Calculated properties

InGaZnO4 with an amorphous structure, O atom (bonded to 1 In, 2 Ga and 1 Zn; 2.63 Å from the defect) at interstitial H (charge -1; as H on metal; nearest metals Zn at 1.8 Å, In at 2.0 Å, Ga at 2.8 Å, Ga at 3.1 Å and In at 3.2 Å) | LAK on r2SCAN geometries (remark: such values missed their lab check; a learned potential made the glass; usually not the lowest form at this charge; the sign means little, as η is near 1) | C_Q(¹⁷O): -2.98 MHz
benzotriazole adsorbed on amorphous SiO2 with 4.1 Si-CH3 per nm², non-dissociative adsorption, θ = 0.69 nm⁻² | HSE06-D3//r2SCAN+rVV10 (remark: not checked against measurements; one small patch, and a learned potential made the glass) | adsorption energy (negative if bound): -0.94 eV